r2SCAN+rVV10 predicts that rearranged bare C54-TiSi2(001) carrying 0.6 adsorbed F per nm² (1.57 nm² surface cell) (remark: a rebuilt layer, which a real surface needn't reach) has a mean net atomic charge (Bader) before modification, surface Ti that gains 1 added F neighbors of 1.18 e, a post-modification mean Bader charge of surface Ti bound to 1 added F of 1.32 e, a pre-modification mean length of intact back-bonds to Si and Ti at surface Ti sites that receive 1 added F of 2.643 Å and a post-modification mean length of intact back-bonds to Si and Ti at surface Ti sites with 1 added F of 2.697 Å.
r2SCAN+rVV10 gives 4H-SiC(000-1) with one H per top C atom, after an uptake of 6.1 H nm⁻² (0.98 nm² surface cell) (remark: a rebuilt layer, which a real surface needn't reach; on the hexagonally stacked one of this polytype's two terraces) a ⟨q_Bader⟩ before modification, lifted surface Si bonded to 3 added H of 2.91 e, a mean q_Bader(Si) after modification, lifted surface Si bonded to 3 added H atoms of 2.80 e, an average length of the intact Si–C back bonds before surface modification (lifted surface Si bonded to 3 added H) of 1.873 Å and an average length of the intact Si–C back bonds after surface modification (lifted surface Si bonded to 3 added H) of 1.860 Å.
r2SCAN+rVV10 gives bare Ta(110) following oxygen adsorption, 26.1 × 10¹⁴ cm⁻² O added (0.92 nm² surface cell) (remark: a rebuilt layer, which a real surface needn't reach) a ⟨q_Bader⟩ before modification, lifted surface Ta bonded to 5 added O of -0.12 e, a mean q_Bader(Ta) after modification, lifted surface Ta bonded to 5 added O atoms of 2.89 e, a bond length d_avg before modification (unbroken backbonds to Ta neighbors, lifted surface Ta coordinated to 5 added O) of 2.853 Å and a post-modification mean bond distance of intact back bonds to Ta for lifted surface Ta coordinated by 5 added O of 3.163 Å.
r2SCAN+rVV10 gives the clean InP(110) surface after uptake of 1.4 N atoms/nm² (1.47 nm² surface cell) (remark: a rebuilt layer, which a real surface needn't reach; this coverage is unstable against its neighbours, or a lower structure was missed) a mean net atomic charge (Bader) before modification, surface P that gains 2 added N neighbors of -0.82 e and a post-modification mean Bader charge of surface P bound to 2 added N of 1.94 e.
r2SCAN+rVV10 predicts that Si(100)-(2×1):Br (one Br on each dimer atom) with 0.8 Br per nm² replaced by F (1.18 nm² surface cell) has a mean net atomic charge (Bader) before modification, surface Si that gains 1 added F neighbors of 0.64 e, a post-modification mean Bader charge of surface Si bound to 1 added F of 0.91 e, a mean d(Si–Si) of intact back bonds, pre-modification, surface Si receiving 1 added F of 2.375 Å and a mean interatomic distance along intact Si–Si back bonds in the modified surface, for surface Si binding 1 added F of 2.373 Å.